DFT results

Al3Hf [I4/mmm], free-standing 2.88 nm thick (001) film, D022 structure, 13 atomic layers, both faces Al-terminated, 300 K, current along [010], by projection on atomic spheres / r²SCAN / fraction of the ballistic conductance carried by layer 7 from the top (Al): 2.6 %
NbSi2 [P6222, hexagonal], free-standing 0.79 nm thick (10-10) film, 11-layer slab, Si-terminated on both sides, outermost Si–Si interlayer spacing 0.66 Å before relaxation, transport along [1-210] at 300 K, projected onto atomic spheres / r²SCAN / fraction of the ballistic conductance carried by layer 1 from the top (Si): 9.2 % / fraction of the ballistic conductance carried by layer 2 from the top (Si): 2.5 % / fraction of the ballistic conductance carried by layer 3 from the top (Nb): 23.1 % / fraction of the ballistic conductance carried by layer 4 from the top (Si): 2.4 % / fraction of the ballistic conductance carried by layer 5 from the top (Si): 1.9 % / fraction of the ballistic conductance carried by layer 6 from the top (Nb): 15.9 %